Calculated properties

Within rVV10, PbGeSn2Se3Te (Amm2) (remark: doubtful: the cell and its end members may not have kept one structure) is found to have a ΔE_mix vs. Amm2 Pb2Sn2Se3Te and Amm2 Ge2Sn2Se3Te of -4.035 meV/atom.